{"formula": "gas-phase reaction ZnCl(NHEt) → ZnCl + NHEt", "xc": "a collision-limit estimate on PBE0-D3(BJ)", "remark": "not checked against measurements", "log10 of the upper limit to the high-pressure-limit rate constant (s⁻¹) at 200 °C": -14.5, "log10 of the upper limit to the high-pressure-limit rate constant (s⁻¹) at 300 °C": -8.8, "log10 of the upper limit to the high-pressure-limit rate constant (s⁻¹) at 400 °C": -4.8}
{"formula": "gas-phase reaction Sc(nacnac)3 → Sc(nacnac)2 + nacnac", "case": "nacnac: N,N'-dimethyl-2,4-pentanediiminato", "xc": "a collision-limit estimate on ωB97M-V//PBE0-D3(BJ)", "remark": "not checked against measurements; the functionals disagree widely", "log10 of the upper limit to the high-pressure-limit rate constant (s⁻¹) at 200 °C": -25.9, "log10 of the upper limit to the high-pressure-limit rate constant (s⁻¹) at 300 °C": -17.5, "log10 of the upper limit to the high-pressure-limit rate constant (s⁻¹) at 400 °C": -11.6}
{"formula": "gas-phase reaction HfEt2 → HfEt + Et", "xc": "a collision-limit estimate on CCSD(T)//PBE0-D3(BJ)", "remark": "not checked against measurements", "log10 of the upper limit to the high-pressure-limit rate constant (s⁻¹) at 200 °C": -11.9, "log10 of the upper limit to the high-pressure-limit rate constant (s⁻¹) at 300 °C": -6.5, "log10 of the upper limit to the high-pressure-limit rate constant (s⁻¹) at 400 °C": -2.7}
{"formula": "the gas-phase reaction BiMe2Ph → BiMe2 + Ph", "xc": "a collision-limit estimate on PBE0-D3(BJ)", "remark": "not checked against measurements", "log10 of the upper limit to the high-pressure-limit rate constant (s⁻¹) at 200 °C": -8.4, "log10 of the upper limit to the high-pressure-limit rate constant (s⁻¹) at 300 °C": -3.7, "log10 of the upper limit to the high-pressure-limit rate constant (s⁻¹) at 400 °C": -0.3}
{"formula": "gas-phase reaction Al(OH)3 → Al(OH)2 + OH", "xc": "a collision-limit estimate on ωB97M(2)//PBE0-D3(BJ)", "remark": "not checked against measurements", "log10 of the upper limit to the high-pressure-limit rate constant (s⁻¹) at 200 °C": -40.9, "log10 of the upper limit to the high-pressure-limit rate constant (s⁻¹) at 300 °C": -30.6, "log10 of the upper limit to the high-pressure-limit rate constant (s⁻¹) at 400 °C": -23.3}
{"formula": "gas-phase reaction Si(CH2Ph)Cl3 → SiCl3 + CH2Ph", "xc": "a collision-limit estimate on r²SCAN-D4//PBE0-D3(BJ)", "remark": "not checked against measurements", "log10 of the upper limit to the high-pressure-limit rate constant (s⁻¹) at 200 °C": -13.4, "log10 of the upper limit to the high-pressure-limit rate constant (s⁻¹) at 300 °C": -7.5, "log10 of the upper limit to the high-pressure-limit rate constant (s⁻¹) at 400 °C": -3.4}
{"formula": "gas-phase reaction CoCl2(AsH3) → CoCl2 + AsH3", "xc": "a collision-limit estimate on r²SCAN-D4//PBE0-D3(BJ)", "remark": "not checked against measurements", "log10 of the upper limit to the high-pressure-limit rate constant (s⁻¹) at 200 °C": 9.9, "log10 of the upper limit to the high-pressure-limit rate constant (s⁻¹) at 300 °C": 10.9, "log10 of the upper limit to the high-pressure-limit rate constant (s⁻¹) at 400 °C": 11.6}
{"formula": "the gas-phase reaction [ZnH(OiPr)]2 → 2 ZnH(OiPr)", "xc": "a collision-limit estimate on ωB97M-V//PBE0-D3(BJ)", "remark": "not checked against measurements", "log10 of the upper limit to the high-pressure-limit rate constant (s⁻¹) at 200 °C": 0.2, "log10 of the upper limit to the high-pressure-limit rate constant (s⁻¹) at 300 °C": 3.4, "log10 of the upper limit to the high-pressure-limit rate constant (s⁻¹) at 400 °C": 5.7}
{"formula": "gas-phase reaction YCl2(OMe) → YCl2 + OMe", "xc": "a collision-limit estimate on r²SCAN-D4//PBE0-D3(BJ)", "remark": "not checked against measurements", "log10 of the upper limit to the high-pressure-limit rate constant (s⁻¹) at 200 °C": -34.4, "log10 of the upper limit to the high-pressure-limit rate constant (s⁻¹) at 300 °C": -25.3, "log10 of the upper limit to the high-pressure-limit rate constant (s⁻¹) at 400 °C": -18.9}
{"formula": "gas-phase reaction YCl3(OMe2) → YCl3 + Me2O", "xc": "a collision-limit estimate on r²SCAN-D4//PBE0-D3(BJ)", "remark": "not checked against measurements", "log10 of the upper limit to the high-pressure-limit rate constant (s⁻¹) at 200 °C": 2.7, "log10 of the upper limit to the high-pressure-limit rate constant (s⁻¹) at 300 °C": 5.2, "log10 of the upper limit to the high-pressure-limit rate constant (s⁻¹) at 400 °C": 7.0}
{"formula": "gas-phase reaction CoCp(CO)(PH3) → CoCp(PH3) + CO", "xc": "a collision-limit estimate on CCSD(T)//PBE0-D3(BJ)", "remark": "not checked against measurements; a large T1 diagnostic", "log10 of the upper limit to the high-pressure-limit rate constant (s⁻¹) at 200 °C": -0.8, "log10 of the upper limit to the high-pressure-limit rate constant (s⁻¹) at 300 °C": 2.6, "log10 of the upper limit to the high-pressure-limit rate constant (s⁻¹) at 400 °C": 5.0}
{"formula": "gas-phase reaction SeCl(OiPr) → SeCl + OiPr", "xc": "a collision-limit estimate on ωB97M-V//PBE0-D3(BJ)", "remark": "not checked against measurements", "log10 of the upper limit to the high-pressure-limit rate constant (s⁻¹) at 200 °C": -7.2, "log10 of the upper limit to the high-pressure-limit rate constant (s⁻¹) at 300 °C": -2.7, "log10 of the upper limit to the high-pressure-limit rate constant (s⁻¹) at 400 °C": 0.4}
{"formula": "gas-phase reaction Ti(CF3)(OMe)3 → Ti(OMe)3 + CF3", "xc": "a collision-limit estimate on PBE0-D3(BJ)", "remark": "not checked against measurements", "log10 of the upper limit to the high-pressure-limit rate constant (s⁻¹) at 200 °C": -5.4, "log10 of the upper limit to the high-pressure-limit rate constant (s⁻¹) at 300 °C": -0.8, "log10 of the upper limit to the high-pressure-limit rate constant (s⁻¹) at 400 °C": 2.4}
{"formula": "gas-phase reaction P(tBu)3 → P(tBu)2 + tBu", "xc": "a collision-limit estimate on CCSD(T)//PBE0-D3(BJ)", "remark": "not checked against measurements", "log10 of the upper limit to the high-pressure-limit rate constant (s⁻¹) at 200 °C": -3.4, "log10 of the upper limit to the high-pressure-limit rate constant (s⁻¹) at 300 °C": 0.9, "log10 of the upper limit to the high-pressure-limit rate constant (s⁻¹) at 400 °C": 4.0}
{"formula": "the gas-phase reaction SnMe3(iPr) → SnMe3 + iPr", "xc": "a collision-limit estimate on r²SCAN-D4//PBE0-D3(BJ)", "remark": "not checked against measurements", "log10 of the upper limit to the high-pressure-limit rate constant (s⁻¹) at 200 °C": -5.4, "log10 of the upper limit to the high-pressure-limit rate constant (s⁻¹) at 300 °C": -1.0, "log10 of the upper limit to the high-pressure-limit rate constant (s⁻¹) at 400 °C": 2.0}
{"formula": "gas-phase reaction FeCpI(CO)2 → FeCp(CO)2 + I", "xc": "a collision-limit estimate on ωB97M(2)//PBE0-D3(BJ)", "remark": "not checked against measurements; far from the other functionals", "log10 of the upper limit to the high-pressure-limit rate constant (s⁻¹) at 200 °C": -10.1, "log10 of the upper limit to the high-pressure-limit rate constant (s⁻¹) at 300 °C": -5.3, "log10 of the upper limit to the high-pressure-limit rate constant (s⁻¹) at 400 °C": -2.0}
{"formula": "the gas-phase reaction LaCp2(OH) → LaCp2 + OH", "xc": "a collision-limit estimate on ωB97M(2)//PBE0-D3(BJ)", "remark": "not checked against measurements", "log10 of the upper limit to the high-pressure-limit rate constant (s⁻¹) at 200 °C": -40.9, "log10 of the upper limit to the high-pressure-limit rate constant (s⁻¹) at 300 °C": -30.9, "log10 of the upper limit to the high-pressure-limit rate constant (s⁻¹) at 400 °C": -23.9}
{"formula": "gas-phase reaction Ga(NMe2)2(OH) → Ga(NMe2)(OH) + NMe2", "xc": "a collision-limit estimate on r²SCAN-D4//PBE0-D3(BJ)", "remark": "not checked against measurements", "log10 of the upper limit to the high-pressure-limit rate constant (s⁻¹) at 200 °C": -10.3, "log10 of the upper limit to the high-pressure-limit rate constant (s⁻¹) at 300 °C": -5.1, "log10 of the upper limit to the high-pressure-limit rate constant (s⁻¹) at 400 °C": -1.5}
{"formula": "gas-phase reaction MgCl(OiPr) → MgCl + OiPr", "xc": "a collision-limit estimate on ωB97M-V//PBE0-D3(BJ)", "remark": "not checked against measurements", "log10 of the upper limit to the high-pressure-limit rate constant (s⁻¹) at 200 °C": -26.1, "log10 of the upper limit to the high-pressure-limit rate constant (s⁻¹) at 300 °C": -18.3, "log10 of the upper limit to the high-pressure-limit rate constant (s⁻¹) at 400 °C": -12.9}
{"formula": "gas-phase reaction Zr(OMe)3(SH) → Zr(OMe)3 + SH", "xc": "a collision-limit estimate on PBE0-D3(BJ)", "remark": "not checked against measurements", "log10 of the upper limit to the high-pressure-limit rate constant (s⁻¹) at 200 °C": -23.4, "log10 of the upper limit to the high-pressure-limit rate constant (s⁻¹) at 300 °C": -16.1, "log10 of the upper limit to the high-pressure-limit rate constant (s⁻¹) at 400 °C": -11.0}
{"formula": "gas-phase reaction Ba(tfac)2 → Ba(tfac) + tfac", "case": "tfac: trifluoroacetylacetonato", "xc": "a collision-limit estimate on PBE0-D3(BJ)", "remark": "not checked against measurements", "log10 of the upper limit to the high-pressure-limit rate constant (s⁻¹) at 200 °C": -32.5, "log10 of the upper limit to the high-pressure-limit rate constant (s⁻¹) at 300 °C": -23.2, "log10 of the upper limit to the high-pressure-limit rate constant (s⁻¹) at 400 °C": -16.7}
{"formula": "gas-phase reaction [LuI3]2 → 2 LuI3", "xc": "a collision-limit estimate on ωB97M-V//PBE0-D3(BJ)", "remark": "not checked against measurements", "log10 of the upper limit to the high-pressure-limit rate constant (s⁻¹) at 200 °C": -3.3, "log10 of the upper limit to the high-pressure-limit rate constant (s⁻¹) at 300 °C": 0.7, "log10 of the upper limit to the high-pressure-limit rate constant (s⁻¹) at 400 °C": 3.5}
{"formula": "gas-phase reaction CuCl(N2) → CuCl + N2", "xc": "a collision-limit estimate on ωB97M-V//PBE0-D3(BJ)", "remark": "not checked against measurements; unsure, as CCSD(T) disagrees", "log10 of the upper limit to the high-pressure-limit rate constant (s⁻¹) at 200 °C": 7.2, "log10 of the upper limit to the high-pressure-limit rate constant (s⁻¹) at 300 °C": 8.9, "log10 of the upper limit to the high-pressure-limit rate constant (s⁻¹) at 400 °C": 10.1}
{"formula": "gas-phase reaction FeCpEt(CO)2 → FeCpEt(CO) + CO", "xc": "a collision-limit estimate on ωB97M(2)//PBE0-D3(BJ)", "remark": "not checked against measurements; a ground state's spin is unsure", "log10 of the upper limit to the high-pressure-limit rate constant (s⁻¹) at 200 °C": 0.4, "log10 of the upper limit to the high-pressure-limit rate constant (s⁻¹) at 300 °C": 3.4, "log10 of the upper limit to the high-pressure-limit rate constant (s⁻¹) at 400 °C": 5.5}
{"formula": "the gas-phase reaction As(iPr)Cl2 → AsCl2 + iPr", "xc": "a collision-limit estimate on CCSD(T)//PBE0-D3(BJ)", "remark": "not checked against measurements", "log10 of the upper limit to the high-pressure-limit rate constant (s⁻¹) at 200 °C": -8.1, "log10 of the upper limit to the high-pressure-limit rate constant (s⁻¹) at 300 °C": -3.3, "log10 of the upper limit to the high-pressure-limit rate constant (s⁻¹) at 400 °C": 0.1}
{"formula": "gas-phase reaction ReF6 → ReF5 + F", "xc": "a collision-limit estimate on ωB97M(2)//PBE0-D3(BJ)", "remark": "not checked against measurements; spin-orbit coupling is treated only roughly", "log10 of the upper limit to the high-pressure-limit rate constant (s⁻¹) at 200 °C": -24.6, "log10 of the upper limit to the high-pressure-limit rate constant (s⁻¹) at 300 °C": -17.3, "log10 of the upper limit to the high-pressure-limit rate constant (s⁻¹) at 400 °C": -12.1}
{"formula": "the gas-phase reaction Si(CF3)(OMe)3 → Si(OMe)3 + CF3", "xc": "a collision-limit estimate on CCSD(T)//PBE0-D3(BJ)", "remark": "not checked against measurements", "log10 of the upper limit to the high-pressure-limit rate constant (s⁻¹) at 200 °C": -23.8, "log10 of the upper limit to the high-pressure-limit rate constant (s⁻¹) at 300 °C": -16.3, "log10 of the upper limit to the high-pressure-limit rate constant (s⁻¹) at 400 °C": -10.9}
{"formula": "gas-phase reaction MoCpEt(CO)3 → MoCp(CO)3 + Et", "xc": "a collision-limit estimate on ωB97M-V//PBE0-D3(BJ)", "remark": "not checked against measurements", "log10 of the upper limit to the high-pressure-limit rate constant (s⁻¹) at 200 °C": 1.3, "log10 of the upper limit to the high-pressure-limit rate constant (s⁻¹) at 300 °C": 4.6, "log10 of the upper limit to the high-pressure-limit rate constant (s⁻¹) at 400 °C": 6.9}
{"formula": "gas-phase reaction SrCl2 → SrCl + Cl", "xc": "a collision-limit estimate on PBE0-D3(BJ)", "remark": "not checked against measurements", "log10 of the upper limit to the high-pressure-limit rate constant (s⁻¹) at 200 °C": -35.7, "log10 of the upper limit to the high-pressure-limit rate constant (s⁻¹) at 300 °C": -26.7, "log10 of the upper limit to the high-pressure-limit rate constant (s⁻¹) at 400 °C": -20.4}
{"formula": "gas-phase reaction IrBr → Ir + Br", "xc": "a collision-limit estimate on PBE0-D3(BJ)", "remark": "not checked against measurements; spin-orbit coupling is treated only roughly", "log10 of the upper limit to the high-pressure-limit rate constant (s⁻¹) at 200 °C": -17.7, "log10 of the upper limit to the high-pressure-limit rate constant (s⁻¹) at 300 °C": -12.0, "log10 of the upper limit to the high-pressure-limit rate constant (s⁻¹) at 400 °C": -8.0}
{"formula": "gas-phase reaction SiMe2(NMe2)2 → SiMe(NMe2)2 + Me", "xc": "a collision-limit estimate on r²SCAN-D4//PBE0-D3(BJ)", "remark": "not checked against measurements", "log10 of the upper limit to the high-pressure-limit rate constant (s⁻¹) at 200 °C": -19.7, "log10 of the upper limit to the high-pressure-limit rate constant (s⁻¹) at 300 °C": -12.9, "log10 of the upper limit to the high-pressure-limit rate constant (s⁻¹) at 400 °C": -8.2}
{"formula": "gas-phase reaction Co(SiCl3)(CO)4 → Co(SiCl3)(CO)3 + CO", "xc": "a collision-limit estimate on r²SCAN-D4//PBE0-D3(BJ)", "remark": "not checked against measurements; a ground state's spin is unsure", "log10 of the upper limit to the high-pressure-limit rate constant (s⁻¹) at 200 °C": 0.2, "log10 of the upper limit to the high-pressure-limit rate constant (s⁻¹) at 300 °C": 3.4, "log10 of the upper limit to the high-pressure-limit rate constant (s⁻¹) at 400 °C": 5.6}